{"formula": "the gas-phase reaction GaMe2(OH) → GaMe(OH) + Me", "xc": "a collision-limit estimate on CCSD(T)//PBE0-D3(BJ)", "remark": "not checked against measurements", "log10(k∞,max/s⁻¹) at 200 °C": -16.6, "log10(k∞,max/s⁻¹) at 300 °C": -10.5, "log10(k∞,max/s⁻¹) at 400 °C": -6.3}